First-principles data

non-crystalline In–Ga–Zn oxide with [In]:[Ga]:[Zn] = 3:1:2, O atom (bonded to 2 In, 1 Ga and 1 Zn; 3.04 Å from the defect) at interstitial H (charge -1; as H on metal; nearest metals Zn at 1.7 Å, In at 1.8 Å, In at 2.8 Å, In at 2.8 Å and Ga at 3.4 Å) by HSE06 on r²SCAN geometries (remark: such values missed their lab check; a learned potential made the glass; usually not the lowest form at this charge) -> nuclear quadrupole coupling constant C_Q of ¹⁷O 1.54 MHz
non-crystalline In–Ga–Zn oxide with [In]:[Ga]:[Zn] = 2:3:1, O atom (bonded to 3 In and 1 Ga; 2.72 Å from the defect) at an O vacancy (charge 0; the missing O was bonded to 2 In and 2 Ga; nearest metals Ga at 1.6 Å, In at 2.0 Å, In at 2.2 Å, Ga at 2.2 Å and Zn at 3.5 Å) by DFT-r2SCAN (remark: such values missed their lab check; a learned potential made the glass) -> nuclear quadrupole coupling constant C_Q of ¹⁷O 0.51 MHz, quadrupolar asymmetry parameter ηQ 0.61
amorphous-phase In₂O₃, O atom (bonded to 3 In; 2.64 Å from the defect) at an O vacancy holding one H (charge -1; as H on metal; the missing O was bonded to 3 In; nearest metals In at 1.7 Å, In at 1.9 Å, In at 2.2 Å, In at 3.3 Å and In at 3.7 Å) by HSE06 on r²SCAN geometries (remark: such values missed their lab check; a learned potential made the glass; the structure isn't a minimum in HSE06; it may ionize in a larger cell; metals trap two of the electrons, and in HSE06 such forms are almost never as stable as charge +1) -> nuclear quadrupole coupling constant C_Q of ¹⁷O 4.64 MHz
In-Ga-O in the amorphous phase (In:Ga at. ratio 1:5), O atom (bonded to 3 Ga at 1.83 to 1.88 Å), pristine structure from quench run 3 by LAK on r²SCAN geometries (remark: such values missed their lab check; a learned potential made the glass) -> nuclear quadrupole coupling constant C_Q of ¹⁷O 5.50 MHz
In-Zn-O in the amorphous phase (In:Zn at. ratio 2:1), O atom (bonded to 1 In and 3 Zn; 3.73 Å from the defect) at two interstitial H from a split H2 (charge 0; as one H on metal and a hydroxyl; the metals nearest to either H are Zn at 1.7 Å, In at 2.1 Å, In at 2.6 Å, In at 2.8 Å and In at 2.9 Å) by LAK on r²SCAN geometries (remark: such values missed their lab check; a learned potential made the glass) -> nuclear quadrupole coupling constant C_Q of ¹⁷O -1.03 MHz
In-Zn-O in the amorphous phase (In:Zn at. ratio 5:1), O atom (bonded to 4 In; 2.50 Å from the defect) at an O vacancy with one H 2.8 Å away (charge -1; as H on metal; the missing O was bonded to 3 In; the metals nearest to the vacant site are In at 1.5 Å, In at 1.9 Å, In at 2.3 Å, In at 2.8 Å and In at 3.4 Å) by DFT-r2SCAN (remark: such values missed their lab check; a learned potential made the glass; metals trap two of the electrons, and in HSE06 such forms are almost never as stable as charge +1) -> nuclear quadrupole coupling constant C_Q of ¹⁷O -1.87 MHz, quadrupolar asymmetry parameter ηQ 0.59
amorphous In-Ga-Zn oxide (In:Ga:Zn = 1:2:1), O atom (bonded to 2 In and 1 Ga; 3.60 Å from the defect) at an O vacancy holding one H (charge -1; as H on metal; the missing O was bonded to 2 In and 1 Ga; nearest metals Zn at 1.6 Å, Ga at 1.7 Å, In at 2.3 Å, In at 2.5 Å and In at 3.7 Å) by HSE06 on r²SCAN geometries (remark: such values missed their lab check; a learned potential made the glass; metals trap two of the electrons, and in HSE06 such forms are almost never as stable as charge +1) -> nuclear quadrupole coupling constant C_Q of ¹⁷O 5.67 MHz
Ga-Zn-O in the amorphous phase (Ga:Zn at. ratio 5:1), O atom (bonded to 3 Ga; 3.75 Å from the defect) at an O vacancy holding two H (charge 0; as two H on metals; the missing O was bonded to 3 Ga; nearest metals Ga at 1.7 Å, Ga at 1.9 Å, Ga at 2.1 Å, Zn at 2.9 Å and Ga at 3.0 Å) by HSE06 on r²SCAN geometries (remark: such values missed their lab check; a learned potential made the glass) -> nuclear quadrupole coupling constant C_Q of ¹⁷O 5.39 MHz